[PET-OMat-S (machine-learned potential)] La2CoRhO6 (R-3): average volume per atom = 12.5 Å^3/atom
[PET-OMat-S (machine-learned potential)] CoPd8 (I4/mmm): average volume per atom = 14.9 Å^3/atom